DFT results

| Formula | System | Method | Remark | Sample-minus-crystalline ZnO shift in the mean O 1s − Zn 2p binding-energy difference, max over 8 quenched samples [eV] | Spread (1 SD) of the change in the mean O 1s − Zn 2p core-level binding energy separation among 8 quenched structures [eV] |
|---|---|---|---|---|---|
| amorphous In-Zn-O with In:Zn = 2:1 | defect-free | r2SCAN ΔSCF | such values missed their lab check; a learned potential made the glass | -0.42 | 0.07 |